DFT results

When ordered Sr1.5Ca0.5Zn in P4mm is calculated with r²SCAN, the states at the Fermi level per eV per atom of its element (Sr 4d) is 0.57, the states at the Fermi level per eV per atom of its element (Ca 3d) is 0.50 and the states at the Fermi level per eV per atom of its element (Zn 3d) is 0.005.
We ran r²SCAN on Ba2Ag in Pnma and found that its states at the Fermi level per eV per atom of its element (Ba 5d) is 0.91 and its states at the Fermi level per eV per atom of its element (Ag 4d) is 0.021.
When Sr3GaAl in Pmmn is calculated with r²SCAN, the states at the Fermi level per eV per atom of its element (Sr 4d) is 0.45, the states at the Fermi level per eV per atom of its element (Ga 4s) is 0.016, the states at the Fermi level per eV per atom of its element (Ga 4p) is 0.32 and the states at the Fermi level per eV per atom of its element (Al 3p) is 0.34.
We ran r²SCAN on Y3Fe2CoNi6 in R-3m and found that its states at the Fermi level per eV per atom of its element (Y 4d) is 0.40, its states at the Fermi level per eV per atom of its element (Fe 3d) is 0.58, its states at the Fermi level per eV per atom of its element (Co 3d) is 0.79 and its states at the Fermi level per eV per atom of its element (Ni 3d) is 0.39.
When Na2Ti2Sb2O in I4/mmm is calculated with r²SCAN, the states at the Fermi level per eV per atom of its element (Ti 3d) is 0.10, the states at the Fermi level per eV per atom of its element (Sb 5s) is 0.002, the states at the Fermi level per eV per atom of its element (Sb 5p) is 0.049 and the states at the Fermi level per eV per atom of its element (O 2p) is 0.006.
When CsMn(CN)3 in Fm-3m is calculated with r²SCAN, the states at the Fermi level per eV per atom of its element (Mn 3d) is 1.27, the states at the Fermi level per eV per atom of its element (C 2p) is 0.063 and the states at the Fermi level per eV per atom of its element (N 2p) is 0.031.
We ran r²SCAN on YMn3Ni2 in Amm2 and found that its states at the Fermi level per eV per atom of its element (Y 4d) is 0.74, its states at the Fermi level per eV per atom of its element (Mn 3d) is 0.48 and its states at the Fermi level per eV per atom of its element (Ni 3d) is 0.30.
We ran r²SCAN on Ta2Ru3Sn in Pmmm and found that its states at the Fermi level per eV per atom of its element (Ta 5d) is 0.75, its states at the Fermi level per eV per atom of its element (Ru 4d) is 0.64, its states at the Fermi level per eV per atom of its element (Sn 5s) is 0.042 and its states at the Fermi level per eV per atom of its element (Sn 5p) is 0.15.
When Zr3C in R-3m is calculated with r²SCAN, the states at the Fermi level per eV per atom of its element (Zr 4d) is 0.72 and the states at the Fermi level per eV per atom of its element (C 2p) is 0.080.
When Y2ScZn in P4mm is calculated with r²SCAN, the states at the Fermi level per eV per atom of its element (Y 4d) is 0.96, the states at the Fermi level per eV per atom of its element (Sc 3d) is 0.91 and the states at the Fermi level per eV per atom of its element (Zn 3d) is 0.009.
We ran r2SCAN+rVV10 on LaY2Bi2 in P4/mbm and found that its states at the Fermi level per eV per atom of its element (La 5d) is 0.62, its states at the Fermi level per eV per atom of its element (La 4f) is 0.049, its states at the Fermi level per eV per atom of its element (Y 4d) is 0.48, its states at the Fermi level per eV per atom of its element (Bi 6s) is 0.004 and its states at the Fermi level per eV per atom of its element (Bi 6p) is 0.052.
We ran r²SCAN on BaCaAg in I4mm and found that its states at the Fermi level per eV per atom of its element (Ba 5d) is 0.87, its states at the Fermi level per eV per atom of its element (Ca 3d) is 0.56 and its states at the Fermi level per eV per atom of its element (Ag 4d) is 0.028.
We ran r²SCAN on Ba2Mg6RhZn in R-3m and found that its states at the Fermi level per eV per atom of its element (Ba 5d) is 1.21, its states at the Fermi level per eV per atom of its element (Rh 4d) is 0.32 and its states at the Fermi level per eV per atom of its element (Zn 3d) is 0.005.
We ran r²SCAN on La2NiSi in R3m and found that its states at the Fermi level per eV per atom of its element (La 5d) is 0.36, its states at the Fermi level per eV per atom of its element (La 4f) is 0.036, its states at the Fermi level per eV per atom of its element (Ni 3d) is 0.17 and its states at the Fermi level per eV per atom of its element (Si 3p) is 0.20.
We ran r2SCAN+rVV10 on RbUS2 in R-3m and found that its states at the Fermi level per eV per atom of its element (U 6d) is 0.050, its states at the Fermi level per eV per atom of its element (U 5f) is 0.47 and its states at the Fermi level per eV per atom of its element (S 3p) is 0.024.
When CuPdS4 in P-1 is calculated with r2SCAN+rVV10, the states at the Fermi level per eV per atom of its element (Cu 3d) is 0.43, the states at the Fermi level per eV per atom of its element (Pd 4d) is 0.18 and the states at the Fermi level per eV per atom of its element (S 3p) is 0.32.
We ran r²SCAN on Ca6PN2 in C2/m and found that its states at the Fermi level per eV per atom of its element (Ca 3d) is 0.032, its states at the Fermi level per eV per atom of its element (P 3p) is 0.031 and its states at the Fermi level per eV per atom of its element (N 2p) is 0.010.